Relaxed structures from a DFT study of B substituting for Si at the metastable form of the coincidence interface of Si-terminated NiSi2(111) with N-terminated TiN(111)

They can include metastable forms and reference structures, such as a clean host or a free molecule. Learned potentials proposed many of the starting structures, and made any amorphous part.

A periodic cell (BN48Ni36Si71Ti36), relaxed in r2SCAN with the first 45 atoms held:
192
Lattice="9.52 3.2978 0 -7.616 6.5957 0 -0.0978 -0.2688 24.8727" pbc="T T T"
Ti 0.23 1.734 19.207
Ti 2.212 3.739 19.192
Ti -0.53 4.455 19.18
Ti 3.134 1.023 19.334
Ti -2.58 2.3 19.33
Ti -3.425 4.989 19.309
Ti -6.394 5.539 19.324
Ti 4.136 5.991 19.331
Ti 1.374 6.605 19.339
Ti 7.956 2.834 19.395
Ti 5.018 3.283 19.395
Ti -1.523 7.114 19.366
N 4.733 1.567 20.428
N 1.815 2.122 20.371
N -0.968 2.896 20.363
N 6.617 3.94 20.432
N 1.079 4.915 20.362
N 0.097 7.712 20.428
N 0.018 0.171 20.532
N 3.673 4.339 20.528
N -1.768 5.422 20.497
N -3.869 3.402 20.581
N -4.79 5.954 20.581
N 2.978 7.175 20.591
Si -5.063 4.414 21.464
Si 0.92 1.249 21.676
Si -1.271 4.122 21.666
Si 2.285 4.577 21.665
Si 6.45 4.294 22.107
Si 0.495 7.688 22.103
Si -3.096 7.839 22.106
Ni -3.22 3.271 22.644
Ni -4.995 6.576 22.648
Ni 2.54 6.683 22.647
Ni 0.652 3.313 22.863
Ni 8.339 3.252 22.881
Ni 4.474 3.402 22.885
Ni -1.339 6.583 22.905
Si -1.232 2.18 23.397
Si 2.574 2.246 23.407
Si 0.606 5.511 23.41
Si 6.363 2.216 23.459
Si -3.17 5.428 23.485
Si 4.391 5.565 23.486
Si 2.633 8.836 23.491
Si -3.107 3.563 0.081
Si -4.939 6.846 0.085
Si 2.651 6.915 0.084
Si 0.745 3.58 0.206
Si 4.518 3.625 0.222
Si 8.414 3.578 0.219
Si -1.19 6.827 0.236
Ni 2.659 2.428 0.938
Ni -1.204 2.49 0.927
Ni 6.452 2.481 0.933
Ni 0.773 5.81 0.947
Ni -3.092 5.726 0.997
Ni 4.52 5.816 0.999
Ni 2.694 9.072 0.997
Si 0.728 1.389 1.697
Si -1.147 4.675 1.7
Si 2.636 4.653 1.7
Si 6.434 4.687 1.71
Si -3.063 7.946 1.716
Si 0.758 7.991 1.723
Si -4.974 4.673 1.795
Si 2.645 2.446 3.268
Si -1.184 2.474 3.26
Si 6.446 2.475 3.279
Si -3.089 5.747 3.307
Si 0.744 5.789 3.276
Si 4.529 5.784 3.309
Si 2.661 9.062 3.307
Ni 0.716 1.381 4.021
Ni 2.621 4.636 4.028
Ni -1.152 4.673 4.029
Ni 6.442 4.674 4.045
Ni -3.064 7.946 4.058
Ni 0.738 7.99 4.069
Ni -4.979 4.665 4.15
Si 4.541 3.562 4.811
Si 2.622 6.836 4.845
Si -1.155 6.861 4.839
Si -3.052 3.568 4.855
Si 0.722 3.554 4.857
Si 8.346 3.589 4.857
Si -5 6.884 4.852
Si 0.709 1.371 6.395
Si 2.609 4.62 6.391
Si -1.159 4.661 6.391
Si 6.446 4.67 6.4
Si -3.071 7.958 6.406
Si 0.736 7.968 6.423
Si -4.991 4.654 6.468
Ni 4.542 3.556 7.093
Ni -1.146 6.847 7.145
Ni 2.613 6.789 7.134
Ni 0.698 3.536 7.175
Ni -3.039 3.565 7.162
Ni 8.34 3.595 7.176
Ni -5.013 6.895 7.155
Si 6.439 2.47 7.945
Si 4.553 5.732 7.928
Si -3.083 5.796 7.897
Si 2.613 9.007 7.926
Si 2.646 2.523 8.004
Si 0.709 5.701 8.043
Si -1.168 2.449 8.122
Si -2.992 3.656 9.543
Si 0.642 3.475 9.644
Si 4.605 3.586 9.564
Si 2.549 6.645 9.55
Si -1.21 6.871 9.57
Si -5.09 7.052 9.57
Si 8.351 3.584 9.65
Ni -3.187 5.941 10.118
Ni 6.468 2.429 10.168
Ni 4.654 5.76 10.18
Ni 2.52 8.826 10.157
Ni 2.7 2.68 10.271
Ni 0.562 5.671 10.307
Ni -1.356 2.5 10.491
Si -4.954 4.677 10.533
Ni 0.68 1.317 10.597
Si 4.56 1.536 11.233
Si 6.467 4.376 11.347
Si -1.472 4.942 11.306
Si 0.484 7.808 11.266
Si 2.249 3.755 12.223
B -0.324 1.529 12.314
Si -6.346 5.634 12.276
Si 4.193 6.108 12.294
N 0.082 0.192 13.049
N 4.741 1.627 13.004
N -1.832 5.371 12.996
N 0.132 7.73 13.015
N 6.614 3.923 13.085
N 3.702 4.539 13.061
N 1.093 4.844 13.096
N 2.982 7.252 13.078
N -0.864 2.586 13.155
N -3.933 3.258 13.245
N -4.907 6.065 13.203
N 1.974 2.339 13.261
Ti 6.366 2.16 14.139
Ti -0.265 6.018 14.12
Ti -3.162 6.564 14.111
Ti -2.253 3.781 14.167
Ti 0.607 3.32 14.338
Ti 1.648 0.697 14.394
Ti -1.346 1.062 14.374
Ti 3.573 2.723 14.352
Ti 5.407 4.888 14.375
Ti 2.504 5.555 14.424
Ti 1.546 8.263 14.362
Ti -5.041 4.456 14.47
N -1.564 7.134 15.429
N 3.245 1.097 15.544
N -0.641 4.417 15.486
N -3.439 4.955 15.52
N 1.247 6.638 15.545
N 0.309 1.663 15.589
N -2.557 2.198 15.567
N 7.907 2.741 15.562
N 5.108 3.273 15.569
N 2.251 3.87 15.586
N -6.361 5.543 15.605
N 4.116 6.056 15.624
Ti -1.909 5.504 16.712
Ti 0.015 0.004 16.829
Ti 4.778 1.641 16.797
Ti 1.929 2.218 16.805
Ti -0.958 2.756 16.778
Ti -3.817 3.3 16.817
Ti 6.649 3.839 16.837
Ti 3.829 4.429 16.843
Ti 0.956 4.993 16.773
Ti -4.724 6.061 16.805
Ti 2.855 7.184 16.846
Ti 0.023 7.712 16.789
N 1.584 0.553 18.032
N -1.316 1.123 18.05
N 3.534 2.704 18.046
N 0.634 3.318 17.959
N -2.219 3.89 18.009
N 2.56 5.505 18.033
N -0.288 6.099 18.024
N 6.357 2.201 18.114
N -5.066 4.417 18.072
N 5.396 4.939 18.087
N -3.132 6.599 18.055
N 1.574 8.277 18.082

A periodic cell (BN48Ni36Si71Ti36), relaxed in r2SCAN with the first 45 atoms held:
192
Lattice="9.52 3.2978 0 -7.616 6.5957 0 -0.0978 -0.2688 24.8727" pbc="T T T"
Ti 0.23 1.734 19.207
Ti 2.212 3.739 19.192
Ti -0.53 4.455 19.18
Ti 3.134 1.023 19.334
Ti -2.58 2.3 19.33
Ti -3.425 4.989 19.309
Ti -6.394 5.539 19.324
Ti 4.136 5.991 19.331
Ti 1.374 6.605 19.339
Ti 7.956 2.834 19.395
Ti 5.018 3.283 19.395
Ti -1.523 7.114 19.366
N 4.733 1.567 20.428
N 1.815 2.122 20.371
N -0.968 2.896 20.363
N 6.617 3.94 20.432
N 1.079 4.915 20.362
N 0.097 7.712 20.428
N 0.018 0.171 20.532
N 3.673 4.339 20.528
N -1.768 5.422 20.497
N -3.869 3.402 20.581
N -4.79 5.954 20.581
N 2.978 7.175 20.591
Si -5.063 4.414 21.464
Si 0.92 1.249 21.676
Si -1.271 4.122 21.666
Si 2.285 4.577 21.665
Si 6.45 4.294 22.107
Si 0.495 7.688 22.103
Si -3.096 7.839 22.106
Ni -3.22 3.271 22.644
Ni -4.995 6.576 22.648
Ni 2.54 6.683 22.647
Ni 0.652 3.313 22.863
Ni 8.339 3.252 22.881
Ni 4.474 3.402 22.885
Ni -1.339 6.583 22.905
Si -1.232 2.18 23.397
Si 2.574 2.246 23.407
Si 0.606 5.511 23.41
Si 6.363 2.216 23.459
Si -3.17 5.428 23.485
Si 4.391 5.565 23.486
Si 2.633 8.836 23.491
Si -3.1 3.56 0.078
Si -4.935 6.842 0.081
Si 2.655 6.91 0.081
Si 0.749 3.574 0.204
Si 4.525 3.619 0.219
Si 8.419 3.574 0.217
Si -1.184 6.822 0.233
Ni 2.665 2.422 0.932
Ni -1.198 2.485 0.928
Ni 6.46 2.476 0.928
Ni 0.78 5.803 0.939
Ni -3.088 5.723 0.991
Ni 4.528 5.811 0.986
Ni 2.699 9.067 0.992
Si 0.735 1.382 1.69
Si 2.646 4.648 1.69
Si -1.142 4.672 1.693
Si 6.439 4.681 1.703
Si -3.055 7.941 1.71
Si 0.764 7.984 1.715
Si -4.967 4.665 1.783
Si 2.659 2.437 3.258
Si -1.177 2.466 3.257
Si 6.459 2.465 3.271
Si -3.081 5.739 3.297
Si 0.756 5.777 3.265
Si 4.543 5.775 3.292
Si 2.669 9.052 3.299
Ni 0.728 1.373 4.014
Ni 2.643 4.628 4.01
Ni -1.144 4.669 4.018
Ni 6.449 4.66 4.037
Ni -3.05 7.939 4.049
Ni -4.971 4.651 4.133
Ni 0.749 7.974 4.058
Si 4.554 3.549 4.813
Si -3.043 3.556 4.836
Si 0.74 3.552 4.826
Si 8.356 3.576 4.837
Si 2.636 6.823 4.835
Si -4.984 6.87 4.829
Si -1.143 6.854 4.836
Si 0.727 1.36 6.38
Si -4.977 4.635 6.449
Si 2.644 4.615 6.364
Si -1.145 4.652 6.374
Si 6.454 4.65 6.39
Si -3.047 7.941 6.392
Si 0.749 7.953 6.408
Ni -3.028 3.55 7.137
Ni 0.732 3.546 7.129
Ni 4.556 3.535 7.108
Ni 8.35 3.578 7.148
Ni -1.127 6.836 7.149
Ni 2.629 6.776 7.129
Ni -4.989 6.874 7.127
Si 6.458 2.455 7.946
Si 4.567 5.715 7.924
Si -3.061 5.771 7.88
Si 2.624 8.994 7.91
Si 2.658 2.499 7.974
Si 0.73 5.699 8.03
Si -1.13 2.441 8.073
Si 0.734 3.505 9.536
Si -2.989 3.621 9.512
Si 2.574 6.616 9.549
Si -5.042 6.934 9.508
Si 4.614 3.54 9.601
Si 8.322 3.53 9.621
Si -1.175 6.832 9.577
Ni -3.149 5.888 10.107
Ni 2.541 8.793 10.15
Ni 0.689 1.303 10.197
Ni 6.495 2.391 10.17
Ni 2.748 2.506 10.222
Ni 4.662 5.722 10.179
Ni 0.6 5.638 10.317
Ni -1.304 2.54 10.404
Si -4.93 4.639 10.544
Si -2.989 8.059 11.212
Si 6.506 4.396 11.314
Si -1.459 4.904 11.317
Si 0.519 7.788 11.267
Si 0.303 1.804 12.234
Si -6.304 5.581 12.292
Si 4.139 6.067 12.283
B 2.147 4 12.749
N 1.852 2.519 12.933
N 4.723 1.619 12.982
N 3.563 4.505 13.015
N -1.828 5.372 13.001
N 0.143 7.736 13.017
N 0.185 0.159 13.086
N 6.625 3.944 13.052
N 2.977 7.237 13.093
N -0.851 2.675 13.222
N 1.086 4.908 13.156
N -4.88 6.056 13.216
N 5.553 6.526 13.236
Ti 6.355 2.168 14.143
Ti -0.253 6.035 14.118
Ti -3.168 6.556 14.114
Ti -2.255 3.79 14.181
Ti -1.348 1.072 14.306
Ti 3.557 2.71 14.276
Ti 0.597 3.354 14.448
Ti 5.4 4.881 14.37
Ti 1.546 8.276 14.364
Ti 1.638 0.596 14.501
Ti -5.025 4.432 14.467
Ti 2.518 5.591 14.495
N -1.563 7.143 15.432
N 3.249 1.1 15.539
N -2.559 2.186 15.545
N 7.909 2.757 15.542
N 5.083 3.257 15.536
N -0.655 4.436 15.518
N -3.436 4.955 15.527
N 0.303 1.664 15.597
N 2.255 3.858 15.585
N -6.347 5.542 15.622
N 4.128 6.052 15.64
N 1.241 6.655 15.569
Ti -1.901 5.514 16.719
Ti 0.002 0.024 16.83
Ti 4.764 1.646 16.779
Ti 1.94 2.214 16.814
Ti -0.959 2.744 16.78
Ti -3.823 3.295 16.819
Ti 6.645 3.834 16.816
Ti 3.823 4.409 16.834
Ti 0.956 5.002 16.798
Ti -4.704 6.056 16.817
Ti 0.025 7.723 16.796
Ti 2.868 7.204 16.857
N 1.584 0.552 18.033
N 0.634 3.316 17.961
N -2.218 3.889 18.008
N 2.567 5.511 18.035
N -0.287 6.107 18.032
N -1.329 1.12 18.052
N 6.353 2.204 18.109
N 3.535 2.703 18.051
N -5.06 4.418 18.083
N 5.394 4.934 18.083
N -3.127 6.602 18.061
N 1.573 8.284 18.087

A periodic cell (BN48Ni36Si71Ti36), relaxed in r2SCAN with the first 45 atoms held:
192
Lattice="9.52 3.2978 0 -7.616 6.5957 0 -0.0978 -0.2688 24.8727" pbc="T T T"
Ti 0.23 1.734 19.207
Ti 2.212 3.739 19.192
Ti -0.53 4.455 19.18
Ti 3.134 1.023 19.334
Ti -2.58 2.3 19.33
Ti -3.425 4.989 19.309
Ti -6.394 5.539 19.324
Ti 4.136 5.991 19.331
Ti 1.374 6.605 19.339
Ti 7.956 2.834 19.395
Ti 5.018 3.283 19.395
Ti -1.523 7.114 19.366
N 4.733 1.567 20.428
N 1.815 2.122 20.371
N -0.968 2.896 20.363
N 6.617 3.94 20.432
N 1.079 4.915 20.362
N 0.097 7.712 20.428
N 0.018 0.171 20.532
N 3.673 4.339 20.528
N -1.768 5.422 20.497
N -3.869 3.402 20.581
N -4.79 5.954 20.581
N 2.978 7.175 20.591
Si -5.063 4.414 21.464
Si 0.92 1.249 21.676
Si -1.271 4.122 21.666
Si 2.285 4.577 21.665
Si 6.45 4.294 22.107
Si 0.495 7.688 22.103
Si -3.096 7.839 22.106
Ni -3.22 3.271 22.644
Ni -4.995 6.576 22.648
Ni 2.54 6.683 22.647
Ni 0.652 3.313 22.863
Ni 8.339 3.252 22.881
Ni 4.474 3.402 22.885
Ni -1.339 6.583 22.905
Si -1.232 2.18 23.397
Si 2.574 2.246 23.407
Si 0.606 5.511 23.41
Si 6.363 2.216 23.459
Si -3.17 5.428 23.485
Si 4.391 5.565 23.486
Si 2.633 8.836 23.491
Si -3.1 3.572 0.077
Si -4.932 6.858 0.081
Si 2.656 6.922 0.079
Si 0.749 3.59 0.202
Si 4.526 3.633 0.217
Si 8.422 3.59 0.215
Si -1.18 6.836 0.232
Ni 2.665 2.446 0.934
Ni -1.197 2.502 0.926
Ni 6.463 2.492 0.922
Ni 0.782 5.818 0.942
Ni -3.082 5.739 0.989
Ni 4.526 5.825 0.984
Ni 2.704 9.083 0.986
Si 0.738 1.4 1.687
Si -1.138 4.688 1.696
Si 2.647 4.671 1.703
Si 6.44 4.7 1.697
Si -3.054 7.962 1.7
Si 0.768 8.002 1.708
Si -4.963 4.683 1.774
Si -1.173 2.495 3.258
Si 2.656 2.479 3.261
Si 6.458 2.494 3.262
Si -3.073 5.77 3.294
Si 0.754 5.81 3.268
Si 4.541 5.801 3.289
Si 2.675 9.076 3.289
Ni 0.733 1.397 4.007
Ni -1.14 4.696 4.028
Ni 2.638 4.678 4.039
Ni 6.447 4.694 4.027
Ni -3.055 7.976 4.031
Ni 0.75 8.008 4.044
Ni -4.963 4.676 4.116
Si -3.038 3.587 4.836
Si 0.74 3.576 4.834
Si 4.554 3.584 4.802
Si 8.356 3.607 4.823
Si -4.978 6.895 4.808
Si -1.144 6.891 4.815
Si 2.635 6.882 4.842
Si 0.739 1.381 6.367
Si -4.959 4.675 6.432
Si -1.122 4.686 6.393
Si 2.635 4.689 6.404
Si 6.465 4.688 6.372
Si -3.038 7.978 6.371
Si 0.757 7.993 6.406
Ni -3.009 3.576 7.135
Ni 0.741 3.553 7.139
Ni 4.572 3.583 7.094
Ni 8.356 3.618 7.121
Ni -4.963 6.896 7.095
Ni -1.134 6.88 7.113
Ni 2.643 6.879 7.134
Si 2.684 2.501 7.895
Si 6.46 2.484 7.922
Si -3.036 5.793 7.868
Si 4.57 5.777 7.859
Si 2.657 9.085 7.945
Si 0.752 5.771 7.993
Si -1.152 2.465 8.055
Si -3.111 3.508 9.534
Si 0.724 3.531 9.526
Si 8.311 3.461 9.537
Si 4.51 3.686 9.546
Si -4.952 6.978 9.469
Si -1.171 6.846 9.562
Ni -3.12 5.813 10.098
Ni 4.179 5.861 10.064
Ni 2.378 8.558 10.149
Ni 0.696 1.176 10.186
Ni 2.721 2.534 10.164
Ni 6.367 2.461 10.166
Ni 0.775 5.732 10.252
Ni -1.303 2.511 10.39
B 2.533 4.543 10.381
Si -4.987 4.706 10.461
Si -3.045 8.029 11.194
Si -1.409 4.892 11.301
Si 0.43 7.833 11.289
Si 6.685 4.301 11.395
Si 0.256 1.724 12.233
Si 2.195 4 12.265
Si -6.345 5.541 12.268
Si 4.163 6.101 12.264
N 4.701 1.614 12.965
N 1.792 2.382 13.011
N -1.806 5.361 12.981
N 0.101 7.728 13.032
N 0.143 0.1 13.082
N 6.66 3.912 13.105
N 3.696 4.537 13.095
N 2.977 7.221 13.104
N -0.858 2.649 13.231
N -3.939 3.24 13.2
N 1.055 4.915 13.225
N -4.901 6.035 13.189
Ti -0.295 6.049 14.141
Ti -3.196 6.556 14.104
Ti 6.326 2.159 14.169
Ti -2.252 3.792 14.171
Ti 3.551 2.705 14.288
Ti -1.333 1.071 14.357
Ti 0.592 3.348 14.446
Ti 5.403 4.886 14.364
Ti 1.538 8.268 14.369
Ti 1.64 0.603 14.459
Ti -5.027 4.431 14.464
Ti 2.51 5.577 14.484
N -1.573 7.139 15.441
N 3.243 1.094 15.534
N 5.082 3.26 15.539
N -0.654 4.432 15.521
N -3.437 4.952 15.522
N 0.31 1.655 15.598
N -2.556 2.19 15.555
N 7.906 2.745 15.56
N 2.254 3.853 15.582
N -6.351 5.532 15.615
N 4.129 6.051 15.632
N 1.243 6.647 15.574
Ti -1.907 5.506 16.721
Ti 0.011 0.017 16.837
Ti 4.771 1.636 16.775
Ti 1.934 2.206 16.805
Ti -0.963 2.742 16.79
Ti -3.817 3.293 16.82
Ti 6.643 3.832 16.827
Ti 3.825 4.405 16.829
Ti 0.959 4.997 16.795
Ti -4.71 6.055 16.805
Ti 0.034 7.718 16.812
Ti 2.869 7.2 16.861
N 1.588 0.549 18.033
N 3.533 2.7 18.047
N 0.638 3.314 17.962
N -2.219 3.889 18.011
N 2.567 5.508 18.035
N -0.288 6.103 18.035
N -1.327 1.116 18.054
N 6.349 2.201 18.11
N -5.058 4.418 18.078
N 5.392 4.934 18.084
N -3.131 6.6 18.059
N 1.576 8.279 18.089

A periodic cell (BN48Ni36Si71Ti36), relaxed in r2SCAN with the first 45 atoms held:
192
Lattice="9.52 3.2978 0 -7.616 6.5957 0 -0.0978 -0.2688 24.8727" pbc="T T T"
Ti 0.23 1.734 19.207
Ti 2.212 3.739 19.192
Ti -0.53 4.455 19.18
Ti 3.134 1.023 19.334
Ti -2.58 2.3 19.33
Ti -3.425 4.989 19.309
Ti -6.394 5.539 19.324
Ti 4.136 5.991 19.331
Ti 1.374 6.605 19.339
Ti 7.956 2.834 19.395
Ti 5.018 3.283 19.395
Ti -1.523 7.114 19.366
N 4.733 1.567 20.428
N 1.815 2.122 20.371
N -0.968 2.896 20.363
N 6.617 3.94 20.432
N 1.079 4.915 20.362
N 0.097 7.712 20.428
N 0.018 0.171 20.532
N 3.673 4.339 20.528
N -1.768 5.422 20.497
N -3.869 3.402 20.581
N -4.79 5.954 20.581
N 2.978 7.175 20.591
Si -5.063 4.414 21.464
Si 0.92 1.249 21.676
Si -1.271 4.122 21.666
Si 2.285 4.577 21.665
Si 6.45 4.294 22.107
Si 0.495 7.688 22.103
Si -3.096 7.839 22.106
Ni -3.22 3.271 22.644
Ni -4.995 6.576 22.648
Ni 2.54 6.683 22.647
Ni 0.652 3.313 22.863
Ni 8.339 3.252 22.881
Ni 4.474 3.402 22.885
Ni -1.339 6.583 22.905
Si -1.232 2.18 23.397
Si 2.574 2.246 23.407
Si 0.606 5.511 23.41
Si 6.363 2.216 23.459
Si -3.17 5.428 23.485
Si 4.391 5.565 23.486
Si 2.633 8.836 23.491
Si -3.112 3.567 0.081
Si -4.948 6.85 0.085
Si 2.643 6.918 0.085
Si 0.736 3.583 0.205
Si 4.51 3.629 0.222
Si 8.407 3.583 0.219
Si -1.199 6.834 0.236
Ni 2.649 2.432 0.94
Ni -1.21 2.495 0.932
Ni 6.445 2.49 0.935
Ni 0.762 5.813 0.946
Ni -3.102 5.734 0.993
Ni 4.514 5.821 0.992
Ni 2.683 9.076 1.001
Si 0.718 1.393 1.7
Si -1.16 4.682 1.7
Si 2.628 4.66 1.692
Si 6.424 4.696 1.71
Si -3.071 7.952 1.712
Si 0.745 7.994 1.722
Si -4.983 4.678 1.786
Si -1.2 2.485 3.266
Si 2.63 2.452 3.27
Si 6.432 2.488 3.282
Si -3.108 5.756 3.303
Si 0.724 5.792 3.276
Si 4.514 5.795 3.302
Si 2.638 9.067 3.311
Ni 0.7 1.387 4.028
Ni 2.612 4.647 4.013
Ni -1.179 4.683 4.028
Ni 6.423 4.693 4.048
Ni -3.076 7.955 4.048
Ni -4.997 4.672 4.138
Ni 0.714 7.99 4.068
Si 0.705 3.573 4.836
Si 4.525 3.57 4.803
Si 8.323 3.595 4.848
Si 2.605 6.842 4.836
Si -5.011 6.89 4.84
Si -3.076 3.585 4.87
Si -1.179 6.866 4.853
Si 0.68 1.383 6.406
Si 2.6 4.635 6.38
Si -1.192 4.676 6.401
Si 6.414 4.7 6.407
Si -3.097 7.953 6.4
Si 0.709 7.974 6.424
Si -5.021 4.668 6.462
Ni 0.682 3.571 7.131
Ni 4.525 3.56 7.078
Ni 2.592 6.804 7.118
Ni -5.034 6.895 7.129
Ni -3.083 3.599 7.183
Ni 8.3 3.601 7.153
Ni -1.182 6.85 7.166
Si 6.412 2.475 7.938
Si 2.592 9.008 7.935
Si 2.605 2.497 7.982
Si 0.721 5.744 8.037
Si -3.146 5.809 7.98
Si 4.513 5.757 7.952
Si -1.216 2.485 8.089
Si 0.626 3.589 9.537
Si 4.576 3.56 9.504
Si 8.239 3.606 9.623
Si -3.225 3.745 9.635
Si 2.595 6.738 9.63
Si -5.153 6.934 9.57
Si -1.238 6.866 9.561
Ni 2.449 8.904 10.145
Ni 0.608 1.42 10.184
Ni 6.412 2.413 10.172
Ni 2.671 2.71 10.244
Ni 4.581 5.688 10.178
Ni -3.223 6.002 10.23
Ni 0.569 5.721 10.294
Ni -1.432 2.617 10.388
Si 4.519 1.573 11.249
Si -1.452 4.872 11.178
Si 0.486 7.838 11.241
Si 6.43 4.42 11.305
Si 2.24 3.846 12.178
Si -6.306 5.533 12.168
B -3.438 5.783 12.178
Si 0.265 1.7 12.255
Si 4.219 6.071 12.256
N -2.116 5.386 12.846
N 4.701 1.663 13.033
N 6.635 3.94 13.041
N -4.699 5.935 12.957
N 3.037 7.24 13.035
N 0.131 7.731 12.996
N 0.214 0.078 13.091
N 1.805 2.3 13.101
N 3.684 4.516 13.062
N 1.066 4.874 13.102
N -0.866 2.656 13.204
N -3.924 3.229 13.24
Ti 6.358 2.186 14.123
Ti -0.259 6.075 14.138
Ti -2.248 3.762 14.207
Ti -1.346 1.061 14.327
Ti 3.543 2.723 14.332
Ti -3.128 6.654 14.326
Ti 1.57 8.273 14.327
Ti 1.661 0.623 14.445
Ti 0.596 3.366 14.394
Ti 5.409 4.884 14.362
Ti 2.497 5.551 14.412
Ti -5.022 4.41 14.474
N -2.549 2.182 15.55
N 7.924 2.746 15.534
N -0.662 4.439 15.492
N 1.244 6.645 15.531
N -1.542 7.159 15.473
N 3.241 1.107 15.582
N 0.331 1.649 15.575
N 5.092 3.264 15.551
N 2.245 3.869 15.566
N -3.435 4.949 15.552
N -6.332 5.532 15.584
N 4.121 6.048 15.611
Ti -1.9 5.493 16.748
Ti 0.034 -0.006 16.814
Ti 4.78 1.644 16.799
Ti 1.948 2.21 16.797
Ti -0.953 2.744 16.773
Ti -3.81 3.294 16.816
Ti 6.655 3.842 16.826
Ti 3.82 4.435 16.828
Ti 0.949 4.993 16.767
Ti -4.721 6.053 16.819
Ti 2.865 7.197 16.83
Ti 0.013 7.716 16.779
N 1.587 0.551 18.032
N -1.314 1.115 18.042
N 3.533 2.711 18.048
N 0.641 3.313 17.955
N -2.211 3.88 18.012
N 2.56 5.51 18.028
N -0.284 6.103 18.029
N 6.357 2.206 18.112
N -5.068 4.411 18.069
N 5.395 4.935 18.08
N -3.13 6.602 18.064
N 1.574 8.277 18.077
